Calculated properties

Q: What does r²SCAN give for the (100) surface of TaNb3N4 in Imm2 (4.4 Å film) (remark: doubtful: it includes the strain energy of another functional's geometry)?
A: The surface energy γ is 2.78 J/m².

Q: What does MACE-MPA-0+D3(BJ) (machine-learned potential) give for rhombohedral YAl3O6 (yttrium aluminum oxide) in R3, rhombohedral?
A: The formation enthalpy is -3.31 eV atom⁻¹.

Task: estimate the vdW-DF-C09 result for an ultrathin sheet of 2H-tantalum(IV) sulfide (1 layer).
Answer: density of states within about 0.2 eV of the Fermi energy 0.757 states/eV per atom

Task: estimate the GGA-PBE result for a (10-10) slab of trigonal K2Sb2HfS6 in P-3, trigonal (5.9 Å film).
Answer: E_vac − E_CBM 3.39 eV

Task: estimate the GGA-PBE result for a (010) slab of monoclinic Pb2O3 (lead sesquioxide) in P21/c, monoclinic (5.8 Å film).
Answer: average nearest-neighbor distance ⟨d_NN⟩ 2.150 Å, distance between the top and bottom atomic planes of the slab 5.002 Å and minimum distance between any two atoms 2.059 Å

Q: What does GGA-PBEsol give for the N_O defect (3-fold site) in rhombohedral LaTi2BiO6 (lanthanum titanium bismuth oxide) in R32, rhombohedral (1 in 18)?
A: The density of states within about 0.4 eV of the Fermi energy is 0.425 states/eV per atom.

Q: What does DFT-LDA give for monoclinic Nb2W2S3Se4Te in Cm, monoclinic?
A: The average volume per atom is 20.1 Å³/atom.

Q: What does GGA-PBE give for the Va_Pd^0 defect in tetragonal Cs2PdCl4 (cesium tetrachloropalladate(II)) in P4/mmm, tetragonal (28-atom cell, from the pure elements)?
A: The energy of formation is 3.45 eV.

Q: What does PBE+D3(BJ) give for a (11-20) slab of trigonal MgHg2S2Se in P3m1, trigonal (8.4 Å film) (remark: doubtful: it includes the strain energy of another functional's geometry)?
A: The surface energy γ is 0.43 J/m².

Task: estimate the GGA-PBEsol result for the (100) surface of Hf4AuZn in C2/m (5.7 Å film).
Answer: average nearest-neighbor distance ⟨d_NN⟩ 2.820 Å, distance between the top and bottom atomic planes of the slab 3.418 Å and minimum distance between any two atoms 2.809 Å

Q: What does HSE06@PBE give for an ultrathin sheet of rhombohedral InSbSTe2 in R3m, rhombohedral (1 layer) (remark: doubtful)?
A: The ionisation energy is 5.93 eV.

Task: estimate the EAM (force field) result for the (100) surface of TaNiAl2 in I-4m2 (7.5 Å film).
Answer: surface energy γ 1.31 J/m²

In experiments on MnSe2 (cubic, Pa-3), the ordered moment is 5 μB (for Mn, 4.2 K).
Q: What does GGA-PBEsol give for MnSe2 in Pa-3?
A: The density of states within about 0.4 eV of the Fermi energy is 0.743 states/eV per atom, the electron spin polarization in an energy window around E_F is -86.22 % and the largest single-site spin moment (m_max) is 1.166 Bohr magnetons.

Task: estimate the DFT-LDA result for the (100) surface of CaCo2P2 in I4/mmm (3.8 Å film).
Answer: density of states within about 0.2 eV of the Fermi energy 0.892 states/eV per atom and largest single-site spin moment (m_max) 0.000 Bohr magnetons

Q: What does GGA-PBE give for the Ti_Sc defect (site 1 of 2) in monoclinic ordered Sc0.6In0.4N in C2/m, monoclinic (11.1% Ti)?
A: The unit-cell parameter a is 10.73 Å, the unit-cell parameter b is 3.249 Å, the lattice constant c is 7.937 Å, the mean dopant-site bond length (CN = 6) is 2.190 Å and the volumetric strain based on volume per atom is -0.926 %.

Task: estimate the GGA-PBE result for the Va_In^0 defect in cubic spinel zinc indate (28-atom cell).
Answer: net magnetic moment of the simulation cell (spin only) 3 Bohr magnetons and largest single-site spin moment (m_max) 0.370 Bohr magnetons